formula & system & method & remark & segregation energy from the same defect in bulk TiSi2 (negative if bound) [eV] \\
\hline
diffusion of the Si vacancy along the coincidence interface of C54 TiSi2(001) with bcc Ta(110) & matched at 6:15 surface cells, rotated by 10.7°, Ta strained by 1.6% and 0.2%, with a the shortest axis and c the longest & GGA-PBEsol & the same calculation in r2SCAN missed its lab check; an idealized interface & -2.07 \\